First-principles data

* Ge(111) with a single hydrogen atom chemisorbed on each first-layer germanium atom, etch step (*Ge)3GeH + N2O(g) → (*Ge)2GeH-O-*Ge + N2(g) (N2O inserting O into the Ge-Ge back bond), supercell cross-section 1.25 nm²: r2SCAN+rVV10 Ge-O bond length at the saddle point, shorter of two new bonds 2.20 angstrom, Ge···O distance in the TS, longer of the two bonds that form 2.35 angstrom, scissile Ge–Ge bond length in the transition-state geometry 2.61 angstrom, oxygen–nitrogen separation in the transition state for the bond that breaks 1.47 angstrom, lower bound on the imaginary frequency of the transition state 811 cm^-1